First-principles data

Within PBEsol, a (10-10) slab of PtVSi in P63/mmc, No. 194 (14.6 Å thick layer) is found to have an average nearest-neighbour interatomic distance of 2.399 Å, a film thickness t from the outermost nuclear positions of 13.33 Å and a shortest interatomic distance d_min of 2.323 Å. A neutral Sn-on-Ge antisite (site 5 of 9) in SnGe9Si2 in P3m1, No. 156 (36 atoms per supercell, pure elements as reference) was studied in LDA (remark: doubtful: it includes the strain energy of another functional's geometry), where its energy of formation equals 0.13 eV. HfWN2O2 in Pc, No. 7 was studied in HSE06@PBE, where its calculated band gap Eg equals 1.98 eV. A neutral Ru-on-Rh antisite in Ru2RhNiAl4 in R-3m (32-atom cell) was studied in PBE (remark: doubtful: the average over energy may be far from the value at the Fermi level itself, and can even change the other way), where its mean density of states in a window of roughly ±0.4 eV centred on EF equals 0.251 states/eV per atom. Within WC, the (110) surface of CrB4 in Immm (9.7 Å film) (remark: doubtful) is found to have a work function of 5.32 eV. Measurements on Ni (Fm-3m) find an ordered moment of 0.6 μB (fcc, for Ni, 0 K, neutron diffraction). Within PBE, Ni in Fm-3m is found to have a mean density of states in a window of roughly ±0.2 eV centred on EF of 1.596 states/eV per atom, a mean Fermi velocity ⟨vF⟩ of 2.921 10⁵ m/s, a near-EF spin polarization of -79.60 % and a highest spin magnetic moment among all atomic sites of 0.647 μB. Within PBE, P-site Si (next to 4 Ga) in ordered Ga0.75Al0.25P in P-4m2, No. 115 (1 of 16 replaced) is found to have a calculated widest DOS gap near the Fermi level EF of 1.276 eV and a calculated energy separation between the highest filled and lowest empty states of 0.000 eV. Within rigid-ion Morse (force field), a (110) slab of ordered Mg0.75Zn0.25O in P4/mmm, No. 123 (10.6 Å thick layer) is found to have a surface energy of 1.08 J/m2. A two-dimensional structure of ordered In0.75Ga0.25Se in Cm, No. 8 (1L nanosheet) was studied in PBE+D3(BJ), where its formation enthalpy equals -0.43 eV/atom. SrSbSe3 in R-3 was studied in PBE+rVV10L (remark: doubtful: it includes the strain energy of another functional's geometry), where its formation enthalpy equals -0.77 eV/atom. Se-site Sb (site 3 of 3) in ordered CdSe0.5Te0.5 in Cm, No. 8 (x_Sb = 16.7%) was studied in PBE (remark: doubtful), where its total magnetic moment per cell equals 0.192 μB and its highest spin magnetic moment among all atomic sites equals 0.037 μB. Within r²SCAN+rVV10, neutral B in an interstitial position in L10 NiFe (supercell size: 32 atoms, chemical potential limit: Fe-rich) (remark: doubtful: it includes the strain energy of another functional's geometry) is found to have an energy of formation of 1.05 eV. TiIrO4 in Cmmm was studied in SevenNet-0 (machine-learned potential), where its volume per atom equals 11.0 Å^3/atom. In substituting for Sb (site 1 of 2) in GeBi2Sb2Te7 in P3m1 (1 in 6) was studied in rVV10 (remark: doubtful), where its energy of substitution equals -0.18 eV. Within PBE, a (11-20) slab of Ga3SbAs2 in P3m1, No. 156 (8.4 Å thick layer) is found to have an average nearest-neighbour interatomic distance of 2.515 Å, a film thickness t from the outermost nuclear positions of 7.275 Å and a shortest interatomic distance d_min of 2.470 Å. Within rev-vdW-DF2, a two-dimensional structure of ScSbSeTe2 in R3m, No. 160 (2-layer slab) (remark: doubtful) is found to have a work function of 5.76 eV.